Formula, System, Method, Remark, Result
bilayer of WSiGeN4 (N-Si-N-W-N-Ge-N from the bottom) sliding from AbBcBbA BaAcAaB to AbBcBbA CbBaBbC stacking, "sites lettered from the bottom, anions in capitals", r2SCAN+rVV10, not checked against measurements, sliding barrier (out of AbBcBbA CbBaBbC stacking) 1.15 meV per unit cell; peak interlayer shear stress (out of AbBcBbA BaAcAaB stacking) 1257 MPa
a bilayer of α-In2Se3-type Al2Se3 (fourfold side down) on α-In2Se3-type Al2Se3 (fourfold side up) sliding from AcBbA BcCaB to AcBbA CaAbC stacking, "sites lettered from the bottom, anions in capitals", optB86b-vdW, not checked against measurements; sensitive to the choice of valence shells; a change to the β form may be easier than sliding, barrier height along the sliding path 14.12 meV per unit cell; areal sliding energy barrier 1.153 meV Å⁻²